Compound & Symmetry & Functional & Total energy with respect to the I41md-ordered phase [meV/atom] \\
\hline
IrAlO4 & Cmmm & MACE-MPA-0 (machine-learned potential) & 31.81 \\
PtAlO4 & Pmmm & PET-OMAD-S (machine-learned potential) & 117.9 \\